Computed values

1. Mn2SnS4 [Cmmm], +1.5% shear strain between [010] and [100]: PBEsol+DMFT computed band gap 0.65 eV
2. Ta<sub>5</sub>Nb [Cmmm, No. 65]: HSE12s computed band gap 0.00 eV
3. Ag3CuAl6 [P-3m1]: optB86b-vdW computed band gap 0.00 eV
4. GeC (germanium carbide) [P4<sub>2</sub>/mnm, No. 136]: HSE06 computed band gap 3.02 eV
5. Rb2NaInI4 [P2/m], +0.75% biaxial strain in the (100) plane: HSE06 computed band gap 3.48 eV
6. Cd2ZnS2Te [I-4m2]: M06-2X computed band gap 3.72 eV
7. Al<sub>3</sub>As<sub>2</sub>Sb [P6<sub>3</sub>mc, No. 186]: HSE06 computed band gap 1.42 eV
8. Ti<sub>3</sub>WRu<sub>4</sub> [Pmmm, No. 47]: HSE06 computed band gap 0.00 eV
9. Mg2Bi3As [C2]: HSE06 computed band gap 0.61 eV
10. Mg<sub>2</sub>Hg<sub>2</sub>RhNi [C2, No. 5]: HISS computed band gap 0.00 eV
11. SnSTe [C2/m, No. 12], under biaxial strain of -1.6% in the (100) plane: rev-vdW-DF2 computed band gap 0.00 eV
12. PtS<sub>2</sub> (platinum disulfide) [P6<sub>3</sub>mc, No. 186], under biaxial strain of +0.8% in the (0001) plane: HSE06+D3(BJ) computed band gap 1.41 eV [measured: unstrained PtS2 (P-3m1): band gap 0.95 eV (layer-type structure)]
13. Al<sub>4</sub>Pt<sub>2</sub>GaSi [P-6m2, No. 187]: HSE06 computed band gap 0.00 eV
14. AuAg2Zn [P4/mmm], on the lattice of AuCu2Zn: MN12-SX computed band gap 0.00 eV
15. Al<sub>7</sub>PAs<sub>4</sub>Sb<sub>2</sub> [R3m, No. 160]: r²SCAN0+SOC computed band gap 1.76 eV
16. PdCu2Ga [P4/mmm]: HSE06 computed band gap 0.00 eV